SevenNet-0 (machine-learned potential) run on MgMoN₂ (R-3m, no. 166), in the unit cell of MgTiN₂ finished: bulk elastic modulus = 290 GPa
r2SCAN run on AsNO (Cc, no. 9), in the unit cell of PNO finished: bulk elastic modulus = 78 GPa
r2SCAN run on Cs2YScS4 (P-3m1) finished: bulk elastic modulus = 48 GPa
PBEsol run on WMo15 (Pm-3m) finished: bulk elastic modulus = 284 GPa
PET-OMat-S (machine-learned potential) run on PdNi3Ge2 (P3m1) finished: bulk elastic modulus = 150 GPa
SevenNet-l3i5+D3(BJ) (machine-learned potential) run on Rb₅RhSO₂ (P4/mmm, no. 123) finished: bulk elastic modulus = 25 GPa
MACE-MPA-0 (machine-learned potential) run on Ag2InO4 (I41/a) finished: bulk elastic modulus = 121 GPa
PET-OMat-S (machine-learned potential) run on Hf₃FeNi₂ (P4/mmm, no. 123) finished: bulk elastic modulus = 147 GPa
GFN1-xTB (tight binding) run on InGa₂Al₃As₆ (R3, no. 146) finished: bulk elastic modulus = 62 GPa
HSE06 run on RuNi₃Al₄ (P4/mmm, no. 123) finished: bulk elastic modulus = 186 GPa
PBEsol run on V2PdCu (P4/mmm) finished: bulk elastic modulus = 206 GPa
SevenNet-l3i5 (machine-learned potential) run on Ca₂Sn₃O₈ (C2/m, no. 12) finished: bulk elastic modulus = 106 GPa
PBEsol run on CuScSe2 (P3m1) finished: bulk elastic modulus = 80 GPa
PBEsol run on MnFe3PdCo5 (Pmm2) (remark: doubtful) finished: bulk elastic modulus = 207 GPa
MACE-MPA-0 (machine-learned potential) run on Ru₄Ni₅ (I4/mmm, no. 139) finished: bulk elastic modulus = 227 GPa
MACE-MPA-0 (machine-learned potential) run on Mg₄Sn₄TeSSe₆ (Cm, no. 8) finished: bulk elastic modulus = 35 GPa